DFT results

Formula; Symmetry; Functional; Electron density of states mass [m_e]; Effective density of conduction states at 300 K [per cm³]; Distance to the next conduction band of its spin [eV]; Hole mass [m_e]; Hole density of states mass [m_e]; Effective density of valence states at 300 K [per cm³]
MgNb4VO12; P1; r2SCAN+U; 6.7; 4.3e+20; 0.01; 20; 11; 9.6e+20
orthorhombic KCuF₅; Imma; DFT-r2SCAN; 7.2; 4.9e+20; 0.04; 0.87; 7.7; 5.4e+20